DFT results

tetragonal tungsten digermanide (WGe$_{2}$) in #139 was studied in r²SCAN+SOC, where its DOS within ~0.2 eV of E$_{F}$ equals 0.216 states/eV per atom and its Fermi velocity averaged over the Fermi surface equals 4.537 10⁵ m/s. Sr2ZrPtO6 in I4/m was studied in r2SCAN meta-GGA, where its calculated minimum direct band gap equals 1.984 eV. Within MS2, cubic KBaHgSb in #215 (remark: doubtful: it includes the strain energy of another functional's geometry) is found to have an energy per atom referenced to the F$\bar{4}$3m atomic arrangement of 12.36 meV/atom. Within r2SCAN meta-GGA, monoclinic Zr$_{4}$NiPt$_{3}$Ge$_{4}$ in #6 (-3% axial strain in the [010] direction) is found to have a volume per atom of 16.6 Å3/atom. tetragonal MgIn$_{2}$ in #139 was studied in r2SCAN meta-GGA, where its lowest optical phonon frequency at Γ (imaginary shown as negative) equals 47.78 1/cm. Within HSEsol, monoclinic TiNiAl$_{6}$ in #5 is found to have a DOS within ~0.4 eV of E$_{F}$ of 0.292 states/eV per atom. Within DFT (PBEsol), ZrNiAuSi2 in I-4m2 (on the lattice of ZrNiCuSi2) is found to have a second-order elastic constant C$_{33}$ of 411.4 GPa, a second-order elastic constant C$_{44}$ of 98.52 GPa, a ν (Hill average) of 0.348, a longitudinal acoustic velocity (polycrystalline average) of 6.201 km s⁻¹, a transverse elastic wave velocity in the polycrystal of 2.990 km s⁻¹ and a Debye temperature derived from elastic moduli of 418.5 K. Within B1WC, BaSr2CaTe4 in P2/m is found to have a calculated minimum direct band gap of 2.314 eV.